monoclinic HfO2, aluminum-hydrogen pair (Al(Hf)–H(i)), charge 0, C1 symmetry, local vibrational mode: the highest of 2, mainly a stretch of O-H
functional: DFT-r2SCAN
1D anharmonic fundamental frequency along this mode: 3458 1/cm
first overtone ν_02 (anharmonic): 6745 1/cm
anharmonic fundamental frequency with H replaced by D: 2546 1/cm
anharmonicity-corrected H/D isotopic wavenumber ratio: 1.358
relative frequency shift due to anharmonicity Δν_anh/ν_harm: -4.5 %

InGaZnO4 (P2/m), nitrogen-hydrogen pair (N(O)–H(i)), Ga and Zn ordered in rows, charge 0, Cs symmetry, local vibrational mode: the highest of 3, mainly a stretch of N-H
functional: DFT-r2SCAN
1D anharmonic fundamental frequency along this mode: 3384 1/cm
first overtone ν_02 (anharmonic): 6639 1/cm
anharmonic fundamental frequency with H replaced by D: 2488 1/cm
anharmonicity-corrected H/D isotopic wavenumber ratio: 1.360
relative frequency shift due to anharmonicity Δν_anh/ν_harm: -3.7 %

HfZrO4 (Pc), Mg on Hf's site next to interstitial H, polar orthorhombic phase, Hf and Zr in alternate (001) planes, charge -1, C1 symmetry, local vibrational mode: the highest of 2, mainly a stretch of O-H
functional: DFT-r2SCAN
1D anharmonic fundamental frequency along this mode: 3471 1/cm
first overtone ν_02 (anharmonic): 6768 1/cm
anharmonic fundamental frequency with H replaced by D: 2557 1/cm
anharmonicity-corrected H/D isotopic wavenumber ratio: 1.357
relative frequency shift due to anharmonicity Δν_anh/ν_harm: -4.6 %

monoclinic ZrO2, carbon-hydrogen pair (C(O)–H(i)), charge +1, at a 3-fold site of O, C1 symmetry, local vibrational mode: the highest of 3, mainly a stretch of C-H
functional: DFT-r2SCAN
1D anharmonic fundamental frequency along this mode: 2986 1/cm
first overtone ν_02 (anharmonic): 5857 1/cm
anharmonic fundamental frequency with H replaced by D: 2209 1/cm
anharmonicity-corrected H/D isotopic wavenumber ratio: 1.352
relative frequency shift due to anharmonicity Δν_anh/ν_harm: -3.7 %

diamond cubic Si (Fd-3m), Au on Si's site next to interstitial H, charge -2, C3v symmetry, local vibrational mode: the only one, mainly a stretch of Au-H
functional: DFT-r2SCAN
1D anharmonic fundamental frequency along this mode: 1836 1/cm
first overtone ν_02 (anharmonic): 3564 1/cm
anharmonic fundamental frequency with H replaced by D: 1323 1/cm
anharmonicity-corrected H/D isotopic wavenumber ratio: 1.387
relative frequency shift due to anharmonicity Δν_anh/ν_harm: -5.4 %

β-Si3N4 (P63/m), C on N's site next to interstitial H, charge 0, Cs symmetry, local vibrational mode: the highest of 2, mainly a stretch of C-H
functional: DFT-r2SCAN
1D anharmonic fundamental frequency along this mode: 2806 1/cm
first overtone ν_02 (anharmonic): 5488 1/cm
anharmonic fundamental frequency with H replaced by D: 2079 1/cm
anharmonicity-corrected H/D isotopic wavenumber ratio: 1.350
relative frequency shift due to anharmonicity Δν_anh/ν_harm: -4.2 %

2H-MoS2 (P63/mmc), interstitial H, 2H polytype, at the measured lattice, charge +1, C3v symmetry, local vibrational mode: the highest of 2, mainly a stretch of S-H
functional: DFT-r2SCAN
1D anharmonic fundamental frequency along this mode: 2303 1/cm
first overtone ν_02 (anharmonic): 4442 1/cm
anharmonic fundamental frequency with H replaced by D: 1686 1/cm
anharmonicity-corrected H/D isotopic wavenumber ratio: 1.366
relative frequency shift due to anharmonicity Δν_anh/ν_harm: -6.3 %

sphalerite ZnSe, hydrogen in an interstitial position (H(i)), charge +1, C3v symmetry, local vibrational mode: the highest of 2, mainly a stretch of Se-H
functional: DFT-r2SCAN
1D anharmonic fundamental frequency along this mode: 2215 1/cm
first overtone ν_02 (anharmonic): 4340 1/cm
anharmonic fundamental frequency with H replaced by D: 1595 1/cm
anharmonicity-corrected H/D isotopic wavenumber ratio: 1.388
relative frequency shift due to anharmonicity Δν_anh/ν_harm: -4.4 %

wurtzite AlN (P63mc), vacancy-hydrogen pair (V(Al)–H(i)), charge -2, Cs symmetry, local vibrational mode: the highest of 3, mainly a stretch of N-H
functional: DFT-r2SCAN
1D anharmonic fundamental frequency along this mode: 3053 1/cm
first overtone ν_02 (anharmonic): 5925 1/cm
anharmonic fundamental frequency with H replaced by D: 2264 1/cm
anharmonicity-corrected H/D isotopic wavenumber ratio: 1.348
relative frequency shift due to anharmonicity Δν_anh/ν_harm: -5.4 %

h-BN (P63/mmc), boron-hydrogen pair (B(N)–H(i)), at the measured lattice, charge +1, Cs symmetry, local vibrational mode: the highest of 2, mainly a stretch of B-H
functional: DFT-r2SCAN
remark: the neighbours' giving way would lower it by roughly 3%
1D anharmonic fundamental frequency along this mode: 2040 1/cm
first overtone ν_02 (anharmonic): 4003 1/cm
anharmonic fundamental frequency with H replaced by D: 1539 1/cm
anharmonicity-corrected H/D isotopic wavenumber ratio: 1.325
relative frequency shift due to anharmonicity Δν_anh/ν_harm: -3.7 %

wurtzite GaN (P63mc), aluminum-hydrogen pair (Al(Ga)–H(i)), charge +1, Cs symmetry, local vibrational mode: the highest of 6, mainly a stretch of N-H
functional: DFT-r2SCAN
1D anharmonic fundamental frequency along this mode: 3432 1/cm
first overtone ν_02 (anharmonic): 6756 1/cm
anharmonic fundamental frequency with H replaced by D: 2519 1/cm
anharmonicity-corrected H/D isotopic wavenumber ratio: 1.362
relative frequency shift due to anharmonicity Δν_anh/ν_harm: -3.3 %

alpha-quartz SiO2 (P3221), P on Si's site next to interstitial H, charge 0, C1 symmetry, local vibrational mode: the highest of 6, mainly a stretch of P-H
functional: DFT-r2SCAN
1D anharmonic fundamental frequency along this mode: 2359 1/cm
first overtone ν_02 (anharmonic): 4638 1/cm
anharmonic fundamental frequency with H replaced by D: 1709 1/cm
anharmonicity-corrected H/D isotopic wavenumber ratio: 1.380
relative frequency shift due to anharmonicity Δν_anh/ν_harm: -3.4 %

4H-SiC, carbon-hydrogen pair (C(i)–H(i)), 4H polytype, charge 0, Cs symmetry, local vibrational mode: the highest of 7, mainly a stretch of C-H
functional: DFT-r2SCAN
1D anharmonic fundamental frequency along this mode: 2759 1/cm
first overtone ν_02 (anharmonic): 5358 1/cm
anharmonic fundamental frequency with H replaced by D: 2050 1/cm
anharmonicity-corrected H/D isotopic wavenumber ratio: 1.346
relative frequency shift due to anharmonicity Δν_anh/ν_harm: -5.5 %

zincblende Si0.5Ge0.5, vacancy-hydrogen pair (V(Si)–H(i)), an ordered alloy, charge -1, C3v symmetry, local vibrational mode: the highest of 2, mainly a stretch of Ge-H
functional: DFT-r2SCAN
remark: the ground state's spin is unsure; another spin is lower in r2SCAN
1D anharmonic fundamental frequency along this mode: 1916 1/cm
first overtone ν_02 (anharmonic): 3676 1/cm
anharmonic fundamental frequency with H replaced by D: 1392 1/cm
anharmonicity-corrected H/D isotopic wavenumber ratio: 1.376
relative frequency shift due to anharmonicity Δν_anh/ν_harm: -6.1 %

β-Ga2O3 (C2/m), vacancy-hydrogen pair (V(O)–H(i)), charge +1, at a 3-fold site of O, Cs symmetry, local vibrational mode: the only one, mainly a stretch of Ga-H
functional: DFT-r2SCAN
remark: the H fills the vacancy; the neighbours' giving way would lower it by roughly 2%
1D anharmonic fundamental frequency along this mode: 1598 1/cm
first overtone ν_02 (anharmonic): 3159 1/cm
anharmonic fundamental frequency with H replaced by D: 1148 1/cm
anharmonicity-corrected H/D isotopic wavenumber ratio: 1.393
relative frequency shift due to anharmonicity Δν_anh/ν_harm: -2.8 %

sinoite (Si2N2O), boron-hydrogen pair (B(Si)–H(i)), charge 0, C1 symmetry, local vibrational mode: the highest of 2, mainly a stretch of O-H
functional: DFT-r2SCAN
1D anharmonic fundamental frequency along this mode: 3640 1/cm
first overtone ν_02 (anharmonic): 7121 1/cm
anharmonic fundamental frequency with H replaced by D: 2682 1/cm
anharmonicity-corrected H/D isotopic wavenumber ratio: 1.357
relative frequency shift due to anharmonicity Δν_anh/ν_harm: -4.1 %

sapphire (Al2O3), carbon-hydrogen pair (C(O)–H(i)), charge -1, C1 symmetry, local vibrational mode: the highest of 4, mainly a stretch of C-H
functional: DFT-r2SCAN
1D anharmonic fundamental frequency along this mode: 3101 1/cm
first overtone ν_02 (anharmonic): 6098 1/cm
anharmonic fundamental frequency with H replaced by D: 2288 1/cm
anharmonicity-corrected H/D isotopic wavenumber ratio: 1.355
relative frequency shift due to anharmonicity Δν_anh/ν_harm: -3.3 %

anatase TiO2, nitrogen-hydrogen pair (N(O)–H(i)), charge 0, Cs symmetry, local vibrational mode: the highest of 2, mainly a stretch of N-H
functional: DFT-r2SCAN
1D anharmonic fundamental frequency along this mode: 3210 1/cm
first overtone ν_02 (anharmonic): 6258 1/cm
anharmonic fundamental frequency with H replaced by D: 2372 1/cm
anharmonicity-corrected H/D isotopic wavenumber ratio: 1.353
relative frequency shift due to anharmonicity Δν_anh/ν_harm: -4.6 %